Within r²SCAN+rVV10, one Kr atom in Si4O5N2 in non-crystalline form (at one cell's bottleneck, in a ring of 6 Si, 3 N and 3 O atoms, centred 1.98 Å from the nearest atom of the undisturbed glass, closest contact Kr to O 2.69 Å) (remark: not checked against measurements; a learned potential made the glass) is found to have an energy barrier for permeation from the gas phase to the highest saddle point on the most favourable path through the glass of 2.52 eV, an ETS − E_min for diffusion (TS: highest point of the easiest path through the glass, min: lowest-energy site) of 2.81 eV and a permeation-barrier zero-point correction ΔE_ZPE of 0.02 eV.
Within PBE0-D3(BJ) on r²SCAN+rVV10 geometries, one H2 molecule in GeS2 in non-crystalline form (at one cell's bottleneck, centred 2.27 Å from the nearest atom of the undisturbed glass, closest contact H to S 2.56 Å) (remark: not checked against measurements; a learned potential made the glass; the top is approximate, as no saddle converged) is found to have an energy barrier for permeation from the gas phase to the highest saddle point on the most favourable path through the glass of 0.25 eV and an ETS − E_min for diffusion (TS: highest point of the easiest path through the glass, min: lowest-energy site) of 0.40 eV.
Within r²SCAN+rVV10, one NO molecule in amorphous organosilicate dielectric (SiCOH) averaging 0.67 methyl groups per silicon atom (simulated as Si27C18O45H54) (at one cell's bottleneck, centred 1.71 Å from the nearest atom of the undisturbed glass, closest contact O to H 2.52 Å) (remark: not checked against measurements; the glass is a bond-switching model; the search can miss sites where the gas takes an electron or reacts; what the saddle joins is unconfirmed; the top is approximate, as no saddle converged) is found to have an energy barrier for permeation from the gas phase to the highest saddle point on the most favourable path through the glass of 0.05 eV, an ETS − E_min for diffusion (TS: highest point of the easiest path through the glass, min: lowest-energy site) of 0.36 eV and a permeation-barrier zero-point correction ΔE_ZPE of 0.03 eV.
One Kr atom in Si2N2O in non-crystalline form (at one cell's bottleneck, in a ring of 6 Si, 3 N and 3 O atoms, centred 1.46 Å from the nearest atom of the undisturbed glass, closest contact Kr to Si 2.24 Å) was studied in rev-vdW-DF2 on r²SCAN+rVV10 geometries (remark: not checked against measurements; a learned potential made the glass; bonds of the glass change), where its energy barrier for permeation from the gas phase to the highest saddle point on the most favourable path through the glass equals 7.31 eV.
One Kr atom in organosilicate glass (SiCOH) with CH2 as a quarter of its bridges (modelled as Si32C16O48H32) (at one cell's bottleneck, in a ring of 8 Si, 2 C and 6 O atoms, centred 1.7 Å from the nearest atom of the undisturbed glass, closest contact Kr to H 2.77 Å) was studied in r²SCAN+rVV10 (remark: not checked against measurements; the glass is a bond-switching model), where its energy barrier for permeation from the gas phase to the highest saddle point on the most favourable path through the glass equals 0.89 eV, its ETS − E_min for diffusion (TS: highest point of the easiest path through the glass, min: lowest-energy site) equals 1.15 eV and its permeation-barrier zero-point correction ΔE_ZPE equals 0.01 eV.
One CO molecule in densified amorphous SiO2 (at one cell's bottleneck, in a ring of 8 Si and 8 O atoms, centred 1.67 Å from the nearest atom of the undisturbed glass, closest contact C to O 2.42 Å) was studied in rev-vdW-DF2 on r²SCAN+rVV10 geometries (remark: not checked against measurements; the glass is a bond-switching model), where its energy barrier for permeation from the gas phase to the highest saddle point on the most favourable path through the glass equals 1.93 eV and its ETS − E_min for diffusion (TS: highest point of the easiest path through the glass, min: lowest-energy site) equals 2.03 eV.
One CH4 molecule in hydrogenated amorphous silicon carbide (SiC:H) with 42% H (modelled as Si40C44H60) (at one cell's bottleneck, in a ring of 9 Si and 9 C atoms, centred 1.53 Å from the nearest atom of the undisturbed glass, closest contact H to H 1.67 Å) was studied in r²SCAN on r²SCAN+rVV10 geometries (remark: not checked against measurements; the glass is a bond-switching model), where its energy barrier for permeation from the gas phase to the highest saddle point on the most favourable path through the glass equals 2.81 eV and its ETS − E_min for diffusion (TS: highest point of the easiest path through the glass, min: lowest-energy site) equals 2.90 eV.
Within r²SCAN on r²SCAN+rVV10 geometries, one N2 molecule in organosilicate glass (SiCOH) with one methyl group to each Si (modelled as Si22C22O33H66) (at one cell's bottleneck, centred 1.55 Å from the nearest atom of the undisturbed glass, closest contact N to H 2.46 Å) (remark: not checked against measurements; the glass is a bond-switching model; what the saddle joins is unconfirmed; the top is approximate, as no saddle converged) is found to have an energy barrier for permeation from the gas phase to the highest saddle point on the most favourable path through the glass of 0.45 eV and an ETS − E_min for diffusion (TS: highest point of the easiest path through the glass, min: lowest-energy site) of 0.46 eV.
One N2 molecule in amorphous Si36O75H6 cell representing SiO2 with one OH per six silicon atoms (at one cell's bottleneck, centred 0.96 Å from the nearest atom of the undisturbed glass, closest contact N to H 2.12 Å) was studied in r²SCAN+rVV10 (remark: not checked against measurements; the glass is a bond-switching model; the barrier is only a lower bound for its path), where its energy barrier for permeation from the gas phase to the highest saddle point on the most favourable path through the glass equals 0.76 eV, its ETS − E_min for diffusion (TS: highest point of the easiest path through the glass, min: lowest-energy site) equals 1.02 eV and its permeation-barrier zero-point correction ΔE_ZPE equals 0.04 eV.
One Xe atom in amorphous SiCN:H dielectric whose H atomic fraction is 21% (represented by Si46N32C26H28) (at one cell's bottleneck, in a ring of 6 Si, 3 C and 3 N atoms, centred 1 Å from the nearest atom of the undisturbed glass, closest contact Xe to H 2.07 Å) was studied in PBE0-D3(BJ) on r²SCAN+rVV10 geometries (remark: not checked against measurements; the glass is a bond-switching model), where its energy barrier for permeation from the gas phase to the highest saddle point on the most favourable path through the glass equals 6.86 eV and its ETS − E_min for diffusion (TS: highest point of the easiest path through the glass, min: lowest-energy site) equals 6.78 eV.
Within PBE0-D3(BJ) on r²SCAN+rVV10 geometries, one N2 molecule in hydrogenated amorphous silicon carbonitride (SiCN:H) with 39% H (modelled as Si36N22C28H54) (at one cell's bottleneck, centred 2.04 Å from the nearest atom of the undisturbed glass, closest contact N to H 2.09 Å) (remark: not checked against measurements; the glass is a bond-switching model; the top is approximate, as no saddle converged) is found to have an energy barrier for permeation from the gas phase to the highest saddle point on the most favourable path through the glass of 0.39 eV and an ETS − E_min for diffusion (TS: highest point of the easiest path through the glass, min: lowest-energy site) of 0.50 eV.
One Ne atom in Al2O3 in non-crystalline form (at one cell's bottleneck, in a ring of 4 Al and 4 O atoms, centred 1.62 Å from the nearest atom of the undisturbed glass, closest contact Ne to O 2.19 Å) was studied in rev-vdW-DF2 on r²SCAN+rVV10 geometries (remark: not checked against measurements; a learned potential made the glass; bonds of the glass change), where its energy barrier for permeation from the gas phase to the highest saddle point on the most favourable path through the glass equals 3.09 eV and its ETS − E_min for diffusion (TS: highest point of the easiest path through the glass, min: lowest-energy site) equals 2.71 eV.
One Ne atom in Nb2O5 in non-crystalline form (at one cell's bottleneck, in a ring of 6 Nb and 6 O atoms, centred 2.04 Å from the nearest atom of the undisturbed glass, closest contact Ne to O 2.56 Å) was studied in r²SCAN+rVV10 (remark: not checked against measurements; a learned potential made the glass; bonds of the glass change), where its energy barrier for permeation from the gas phase to the highest saddle point on the most favourable path through the glass equals 0.18 eV, its ETS − E_min for diffusion (TS: highest point of the easiest path through the glass, min: lowest-energy site) equals 0.33 eV and its permeation-barrier zero-point correction ΔE_ZPE equals 0.02 eV.
One Xe atom in amorphous SiOCN containing 11 atomic percent hydrogen (modeled as Si40O40N18C10H14) (at one cell's bottleneck, in a ring of 8 Si, 1 C, 2 N and 5 O atoms, centred 2.14 Å from the nearest atom of the undisturbed glass, closest contact Xe to H 2.49 Å) was studied in r²SCAN+rVV10 (remark: not checked against measurements; the glass is a bond-switching model), where its energy barrier for permeation from the gas phase to the highest saddle point on the most favourable path through the glass equals 1.50 eV, its ETS − E_min for diffusion (TS: highest point of the easiest path through the glass, min: lowest-energy site) equals 1.71 eV and its permeation-barrier zero-point correction ΔE_ZPE equals 0.02 eV.
One N2 molecule in borophosphosilicate glass with three B and two P to 14 Si (modelled as Si28B6P4O75) was studied in r²SCAN+rVV10 (remark: not checked against measurements; the glass is a bond-switching model), where its median of ETS − E_gas for permeation over 5 cells (TS: highest point of the easiest path through the glass, gas: free-gas reference state) equals 0.92 eV, its permeation barrier including zero-point energy, from the gas phase to the top of the easiest path through the glass (median over 5 cells) equals 0.98 eV, its median Ea for diffusion (highest transition state on the easiest route through the glass vs. the most stable site, n = 5 cells) equals 1.19 eV and its ZPE-corrected diffusion barrier (highest point on the lowest-barrier path through the glass, relative to the most stable site, median of 5 cells) equals 1.21 eV.
Within r²SCAN on r²SCAN+rVV10 geometries, one CO molecule in amorphous SiBCN containing 8 atomic percent hydrogen (modeled as Si28B24N54C8H10) (at one cell's bottleneck, in a ring of 8 Si, 3 B and 11 N atoms, centred 2 Å from the nearest atom of the undisturbed glass, closest contact O to H 2.20 Å) (remark: not checked against measurements; the glass is a bond-switching model; for the intact gas, which may also react with the glass) is found to have an energy barrier for permeation from the gas phase to the highest saddle point on the most favourable path through the glass of 1.28 eV.
Within r²SCAN on r²SCAN+rVV10 geometries, one He atom in Zr2Al2O7 in non-crystalline form (at one cell's bottleneck, in a ring of 2 Al, 2 Zr and 4 O atoms, centred 1.59 Å from the nearest atom of the undisturbed glass, closest contact He to Al 1.74 Å) (remark: not checked against measurements; a learned potential made the glass; bonds of the glass change) is found to have an energy barrier for permeation from the gas phase to the highest saddle point on the most favourable path through the glass of 2.09 eV and an ETS − E_min for diffusion (TS: highest point of the easiest path through the glass, min: lowest-energy site) of 1.54 eV.
One N2 molecule in hydrogenated amorphous silicon, with 10% H (modelled as H12Si108) (at one cell's bottleneck, in a ring of 11 Si atoms, centred 1.28 Å from the nearest atom of the undisturbed glass, closest contact N to H 2.22 Å) was studied in PBE0-D3(BJ) on r²SCAN+rVV10 geometries (remark: not checked against measurements; a learned potential made the glass; for the intact gas, which may also react with the glass; the gas is partly an ion, which semilocal DFT favours), where its energy barrier for permeation from the gas phase to the highest saddle point on the most favourable path through the glass equals 2.43 eV and its ETS − E_min for diffusion (TS: highest point of the easiest path through the glass, min: lowest-energy site) equals 2.07 eV.
One He atom in Si3N4 in non-crystalline form (at one cell's bottleneck, in a ring of 4 Si and 4 N atoms, centred 1.62 Å from the nearest atom of the undisturbed glass, closest contact He to Si 1.78 Å) was studied in rev-vdW-DF2 on r²SCAN+rVV10 geometries (remark: not checked against measurements; a learned potential made the glass), where its energy barrier for permeation from the gas phase to the highest saddle point on the most favourable path through the glass equals 2.39 eV and its ETS − E_min for diffusion (TS: highest point of the easiest path through the glass, min: lowest-energy site) equals 2.07 eV.
Within PBE0-D3(BJ) on r²SCAN+rVV10 geometries, one He atom in amorphous Al3O3N (remark: not checked against measurements; a learned potential made the glass) is found to have a median of ETS − E_gas for permeation over 5 cells (TS: highest point of the easiest path through the glass, gas: free-gas reference state) of 1.83 eV and a median Ea for diffusion (highest transition state on the easiest route through the glass vs. the most stable site, n = 5 cells) of 1.54 eV.
One HF molecule in amorphous silicon oxycarbide with 9% C and no H (modelled as Si42C10O64) was studied in r²SCAN+rVV10 (remark: not checked against measurements; the glass is a bond-switching model; for the intact gas, which may also react with the glass; in some cells a lower path may be missing, or one of the path's saddles is unconfirmed, so the barrier may be too low), where its median of ETS − E_gas for permeation over 5 cells (TS: highest point of the easiest path through the glass, gas: free-gas reference state) equals -0.21 eV, its permeation barrier including zero-point energy, from the gas phase to the top of the easiest path through the glass (median over 5 cells) equals -0.14 eV, its median Ea for diffusion (highest transition state on the easiest route through the glass vs. the most stable site, n = 5 cells) equals 0.38 eV and its ZPE-corrected diffusion barrier (highest point on the lowest-barrier path through the glass, relative to the most stable site, median of 5 cells) equals 0.38 eV.
Within PBE0-D3(BJ) on r²SCAN+rVV10 geometries, one CO2 molecule in hydrogenated a-C containing 36 atom % H (C96H54 supercell) (at one cell's bottleneck, in a ring of 17 C atoms, centred 1.46 Å from the nearest atom of the undisturbed glass, closest contact O to H 1.98 Å) (remark: not checked against measurements; the glass is a bond-switching model; for the intact gas, which may also react with the glass) is found to have an energy barrier for permeation from the gas phase to the highest saddle point on the most favourable path through the glass of 1.90 eV and an ETS − E_min for diffusion (TS: highest point of the easiest path through the glass, min: lowest-energy site) of 2.06 eV.
One H2 molecule in Ta2O5 in non-crystalline form (at one cell's bottleneck, in a ring of 6 Ta and 6 O atoms, centred 1.74 Å from the nearest atom of the undisturbed glass, closest contact H to O 2.11 Å) was studied in rev-vdW-DF2 on r²SCAN+rVV10 geometries (remark: not checked against measurements; a learned potential made the glass; bonds of the glass change), where its energy barrier for permeation from the gas phase to the highest saddle point on the most favourable path through the glass equals 1.43 eV and its ETS − E_min for diffusion (TS: highest point of the easiest path through the glass, min: lowest-energy site) equals 1.61 eV.
One CH4 molecule in methylated silica glass (SiCOH) with three Si atoms per methyl group (simulation cell Si30C10O55H30) (at one cell's bottleneck, centred 1.53 Å from the nearest atom of the undisturbed glass, closest contact H to H 2.12 Å) was studied in r²SCAN+rVV10 (remark: not checked against measurements; the glass is a bond-switching model; a lower path may be missing), where its energy barrier for permeation from the gas phase to the highest saddle point on the most favourable path through the glass equals 0.65 eV, its ETS − E_min for diffusion (TS: highest point of the easiest path through the glass, min: lowest-energy site) equals 0.94 eV and its permeation-barrier zero-point correction ΔE_ZPE equals 0.09 eV.